| compound | space group | theory | remark | result |
|---|---|---|---|---|
| MgLaCuP2 | P3m1 | PBEsol+D3(BJ) | - | shear modulus (Hill average) 49.18 GPa; Young's modulus (Hill average) 125.0 GPa; elastic constant C11 162.9 GPa; elastic constant C12 50.10 GPa; elastic constant C13 60.38 GPa |
| Al2PtIr | Cmme, no. 67 | PET-OMAD-S (machine-learned potential) | - | shear modulus (Hill average) 83.87 GPa; Young's modulus (Hill average) 220.6 GPa; Poisson's ratio (Hill average) 0.315; longitudinal speed of sound in a polycrystal 4.897 km/s; transverse speed of sound in a polycrystal 2.545 km/s; elastic Debye temperature 350.6 K |
| HfSn2SiO8 | Cmm2, no. 35 | PET-OMAD-S (machine-learned potential) | - | shear modulus (Hill average) 106.2 GPa; Young's modulus (Hill average) 273.6 GPa; Poisson's ratio (Hill average) 0.287; longitudinal speed of sound in a polycrystal 7.055 km/s; transverse speed of sound in a polycrystal 3.853 km/s; elastic Debye temperature 574.2 K |
| AgCd2InO4 | I-42m | SevenNet-0+D3(BJ) (machine-learned potential) | - | shear modulus (Hill average) 11.39 GPa; Young's modulus (Hill average) 32.80 GPa; elastic constant C11 100.1 GPa; elastic constant C12 91.58 GPa; elastic constant C13 86.64 GPa; elastic constant C33 95.05 GPa |
| SnInBiSe | P3m1 | PET-OMAD-S+D3(BJ) (machine-learned potential) | - | shear modulus (Hill average) 13.23 GPa; Young's modulus (Hill average) 35.74 GPa; elastic constant C11 62.29 GPa; elastic constant C12 28.92 GPa; elastic constant C13 31.31 GPa; elastic constant C33 52.42 GPa |
| lithium hexafluoroplumbate | P-31m, no. 162 | vdW-DF2 | - | shear modulus (Hill average) 32.86 GPa; Young's modulus (Hill average) 82.97 GPa; elastic constant C11 93.88 GPa; elastic constant C12 32.46 GPa; elastic constant C13 43.56 GPa |
| TiNb2Si2 | P4/mbm | PET-MAD-S 1.6 (machine-learned potential) | - | shear modulus (Hill average) 111.6 GPa; Young's modulus (Hill average) 271.4 GPa; elastic constant C11 305.9 GPa; elastic constant C12 86.44 GPa; elastic constant C13 90.19 GPa; elastic constant C33 288.5 GPa |
| ordered In0.4Ga0.6As0.8Sb0.2 | R3m, no. 160 | PET-OMAD-S (machine-learned potential) | - | shear modulus (Hill average) 26.27 GPa; Young's modulus (Hill average) 67.59 GPa; elastic constant C11 87.03 GPa; elastic constant C12 33.74 GPa; elastic constant C13 31.38 GPa; elastic constant C33 109.2 GPa |
| Ag2MgSnS3Se | Cm | PET-OMAD-S+D3(BJ) (machine-learned potential) | - | shear modulus (Hill average) 14.31 GPa; Young's modulus (Hill average) 39.84 GPa; Poisson's ratio (Hill average) 0.392; longitudinal speed of sound in a polycrystal 4.101 km/s; transverse speed of sound in a polycrystal 1.731 km/s; elastic Debye temperature 204.3 K |
| TlCu2BSe4 | I-4, no. 82 | SevenNet-0 (machine-learned potential) | - | shear modulus (Hill average) 12.72 GPa; Young's modulus (Hill average) 35.61 GPa; highest zone-centre vibration of the computed cell 495.5 cm⁻¹; energy of mixing from CuBSe2 and CuTlSe2 in the I-42d structure 24.49 meV/atom; Poisson's ratio (Hill average) 0.400; longitudinal speed of sound in a polycrystal 3.475 km/s |
| TiSc2S4 | Cmmm, no. 65 | HSE06 | - | shear modulus (Hill average) 55.26 GPa; Young's modulus (Hill average) 135.4 GPa; Poisson's ratio (Hill average) 0.225; longitudinal speed of sound in a polycrystal 6.841 km/s; transverse speed of sound in a polycrystal 4.074 km/s; elastic Debye temperature 503.6 K |
| ordered In0.8Al0.2Sb | I-4, no. 82 | PET-MAD-S 1.6 (machine-learned potential) | - | shear modulus (Hill average) 21.44 GPa; Young's modulus (Hill average) 55.39 GPa; elastic constant C11 68.09 GPa; elastic constant C12 29.92 GPa; elastic constant C13 35.06 GPa; elastic constant C33 62.48 GPa |
| V2ScLaO8 | I-4m2, no. 119 | PET-MAD-S 1.6 (machine-learned potential) | - | shear modulus (Hill average) 42.34 GPa; Young's modulus (Hill average) 113.6 GPa; highest zone-centre vibration of the computed cell 897.1 cm⁻¹; energy of mixing from LaVO4 and ScVO4 in the I41/amd structure 58.57 meV/atom; Poisson's ratio (Hill average) 0.341; longitudinal speed of sound in a polycrystal 6.428 km/s |
| ordered Sn0.5Si0.25Ge0.25Se2 | P-1, no. 2 | rVV10 | doubtful: it relaxed to a cell whose proportions differ from the given one's by over 8% | shear modulus (Hill average) 16.04 GPa; Young's modulus (Hill average) 41.81 GPa; highest zone-centre vibration of the computed cell 305.6 cm⁻¹; energy of mixing from SnGeSe4 and SnSiSe4 in the C2/m structure 0.186 meV/atom; Poisson's ratio (Hill average) 0.303 |
| Ga2Ir | Immm, no. 71 | MACE-MPA-0 (machine-learned potential) | - | shear modulus (Hill average) 51.57 GPa; Young's modulus (Hill average) 139.3 GPa; Poisson's ratio (Hill average) 0.351; longitudinal speed of sound in a polycrystal 4.256 km/s; transverse speed of sound in a polycrystal 2.040 km/s; elastic Debye temperature 278.1 K |
| ordered Hf0.5Zr0.5Mn2 | F-43m, no. 216 | HSE06 | doubtful | shear modulus (Hill average) 75.90 GPa; Young's modulus (Hill average) 167.2 GPa; elastic constant C11 157.0 GPa; elastic constant C12 26.31 GPa; elastic constant C44 83.88 GPa; Poisson's ratio (Hill average) 0.101 |